Computed values

DFT (r2SCAN) predicts that a hydrogen interstitial paired with a lithium dopant on a gallium site in monoclinic gallium oxide (charge 0, at a 4-fold site of Ga, C1 symmetry, atom: the defect's H, with 1 O as neighbours) has a harmonic zero-point energy with H less that with D of 89 meV. DD-PBE0 on HSE06 geometries predicts that an aluminum vacancy paired with an yttrium dopant on an aluminum site in aluminum nitride (charge -1, spin 1, about Cs symmetry, nucleus: Al with 4 N at 1.86 to 1.89 Å, 1.86 Å from the atom with the most spin, mean of 2 alike) has a quadrupole coupling eQVzz/h of ²⁷Al of 3.38 MHz and a net spin on the atom (in its Voronoi cell) of -0.003 electrons. PBEsol (partly with r2SCAN force constants) + T-matrix and Boltzmann transport gives Co on Ge's site in diamond-cubic Ge (Fd-3m) (neutral, 1 unpaired electron, 1e20 defects/cm³) (remark: the same calculation in r2SCAN missed its lab check; leaves out scattering by the defect's spin or reorientation; from a small supercell, whose images affect the defect strongly; the host's gap nearly or wholly closes in this functional; sensitive to a small gap between the defect's levels) a lattice thermal conductivity at 200 K of 41.3 W/(m K), a lattice thermal conductivity at 400 K of 23.2 W/(m K) and a lattice thermal conductivity at 600 K of 16.1 W/(m K). HISS gives a phosphorus dopant on a silicon site paired with a germanium dopant on a silicon site in β-silicon nitride (P63/m, #176) (overall spin moment 1 μB when the defect charge is -2, 0 μB when it is -3) (remark: it has rearranged away from the named sites; one charge is never the lowest (negative U); the pair isn't bound at some charges; such values missed their lab check) a relaxation energy (charge -2, from the geometry of charge -3) of 1.46 eV, a Huang Rhys factor (charge -2, from the geometry of charge -3) of 29, an effective phonon energy (charge -2, along the -2/-3 configuration coordinate) of 46 meV, a relaxation energy (charge -3, from the geometry of charge -2) of 1.33 eV, a Huang Rhys factor (charge -3, from the geometry of charge -2) of 23 and an effective phonon energy (charge -3, along the -2/-3 configuration coordinate) of 54 meV. LAK on r2SCAN geometries gives an O atom (neighbours Ga at 1.93 Å (which has 4 O), Ga at 2.08 Å (4 O), In at 2.13 Å (6 O), In at 2.21 Å (6 O); 2.58 Å from the defect) at interstitial H (charge -1; as H on metal; nearest metals Ga at 1.6 Å, In at 2.8 Å, In at 3.1 Å, In at 3.3 Å and Ga at 3.3 Å) in a-In–Ga–Zn–O with cation ratio In:Ga:Zn = 4:1:1 (remark: such values missed their lab check; a learned potential made the glass; usually not the lowest form at this charge) a quadrupole coupling C_Q of ¹⁷O of 1.69 MHz and a field-gradient asymmetry η of 0.24. DFT (r2SCAN) gives a Zn atom (bonded to 4 O; to 5 O without the defect; 3.72 Å from the defect) at interstitial H (charge +1; as a hydroxyl; nearest metals Zn at 2.4 Å, In at 2.5 Å, Zn at 2.5 Å, In at 2.6 Å and Zn at 2.7 Å) in a-In–Ga–Zn–O with cation ratio In:Ga:Zn = 1:1:4 (remark: not checked against measurements; a learned potential made the glass; includes a lasting rearrangement of the glass; without the cell's charged background, about 0.2 eV higher per unit of positive charge; with the core hole its sign may differ) an initial-state Zn 1s binding-energy shift (relative to its element's mean in the defect-free film) of 0.31 eV and an initial-state Zn 1s binding-energy shift (relative to the same atom without the defect) of 0.20 eV. DD-r2SCAN + one-dimensional multiphonon theory with HSE06 coupling gives a mercury dopant on a magnesium site in magnesium oxide (overall spin moment 2 μB when the defect charge is +2, 1 μB when it is +1) (remark: other routes probably dominate; depends on where the coupling is taken; such values missed their lab check badly, and real capture can be far faster) a direct multiphonon capture cross-section at 300 K (hole capture at charge +1) of 1.8e-21 cm². transition-state theory on HSE06-D3(BJ)//r2SCAN+rVV10 with a CCSD(T) cluster correction gives the reaction Si-H* + AlCl3 → Si-Cl* + AlHCl2 (ligand's swap with surface hydrogen) on Si(100)-2×1 slab with the dangling bond of every dimer atom saturated by one H (simulation cell of area 1.18 nm²) (remark: not checked against measurements; the products lie above the transition state) a log10 of the rate of crossing the barrier in s⁻¹ (from the gas at 1 Torr, per free site, 100 °C) of -1.5, a log10 of the rate of crossing the barrier in s⁻¹ (from the gas at 1 Torr, per free site, 200 °C) of -0.9, a log10 of the rate of crossing the barrier in s⁻¹ (from the gas at 1 Torr, per free site, 300 °C) of -0.5, a log10 of the rate of crossing the barrier in s⁻¹ (from the gas at 1 Torr, per free site, 400 °C) of -0.2, a log10 of the rate constant of crossing the barrier in s⁻¹ (from the adsorbed state, 100 °C) of -0.5 and a log10 of the rate constant of crossing the barrier in s⁻¹ (from the adsorbed state, 200 °C) of 2.2. PBEsol on r2SCAN geometries predicts that a palladium dopant on a zirconium site in cubic zirconium nitride (Fm-3m, #225) (chemical-potential range limited by precipitation of the pure elements or by vacancies forming spontaneously, without other compounds as competing phases) (remark: not checked against measurements) has a solution energy (Zr-rich, Pd from bulk Pd) of 4.33 eV and a solution energy (N-rich, Pd from bulk Pd) of 1.36 eV. r2SCAN molecular dynamics gives one impact of a neutral 25 eV O atom on clean (0001) surface of ruthenium (snapshot at peak force on a projectile launched straight down at a 0 K slab, toward a spot 0.1 Å from the highest Ru atom, on a line 0.10 Å from a top Ru and 1.48 Å from another Ru 2.0 Å below the top) (remark: the pseudopotentials make the closest collision's repulsion too high; one trajectory, not a mean) a force on the projectile of 143.4 eV/Å, a distance from the projectile to the nearest Ru atom of 1.10 Å, a depth of the projectile (below the host's highest atom, negative above it) of -1.08 Å and a kinetic energy of the projectile of 0.50 eV. DD-PBE0 on HSE06 geometries predicts that a scandium dopant on a silicon site paired with a beryllium dopant on a silicon site in 4H-silicon carbide (4H polytype, charge 0, spin 1/2, on the quasi-cubic site of Si and the quasi-cubic site of Si, about C1 symmetry, nucleus: Si with 4 C at 1.85 to 1.90 Å, 4.01 Å from the atom with the most spin, mean of 2 alike) has a net spin on the atom (in its Voronoi cell) of 0.007 electrons. hybrid DFT (HSE06) gives a lanthanum dopant on an antimony site in monoclinic BiSbTe3 (P2/m, #10) (alloy with an ordered atomic arrangement) (remark: this method missed its lab check) an only stable charge of 0.00 e. LC-ωPBE-D3(BJ)/SMD//B3LYP-D4 predicts that the aqueous cleavage of the Si-N bond of SiF3-N(SiH3)2 (a cluster model of silicon nitride) by water (1 further explicit water, in pure water, associative path) (remark: this method missed its lab check; the vibrations don't confirm a saddle) has a Gibbs energy of the first transition state relative to the separated reactants (Si-O forms, 25 °C) of 30.5 kJ/mol. binary-encounter-Bethe (BEB) theory on G0W0 levels//ωB97X-D3(BJ) predicts that gaseous MnBr(CO)2 (name: bromodicarbonylmanganese) (remark: not checked against measurements) has a peak total electron-impact ionization cross section of 14.1 Å² and an electron energy at the peak of the ionization cross section of 82 eV. DFT (r2SCAN) gives an O atom (bonded to 3 In; 3.95 Å from the defect) at interstitial H (charge -1; as a hydroxyl; nearest metals In at 2.4 Å, In at 2.6 Å, In at 2.8 Å, In at 2.8 Å and In at 3.5 Å) in a-In-Ga-O (cation ratio In:Ga = 3:1) (remark: such values missed their lab check; a learned potential made the glass; it may ionize in a larger cell; metals trap two of the electrons, and in HSE06 such forms are almost never as stable as charge +1; includes a lasting rearrangement of the glass) a quadrupole coupling C_Q of ¹⁷O of 3.96 MHz and a field-gradient asymmetry η of 0.13. rev-vdW-DF2 gives SiH2Cl2 on CoSi(100) (Co/Si termination) precovered by N,N′-diisopropylacetamidinate at 1.3 per nm² (1.56 nm² cell, iPr-amd: N,N'-diisopropylacetamidinate) (remark: this method missed its lab check on clean surfaces; it may split as it lands) an adsorption energy (negative if bound) of -1.78 eV.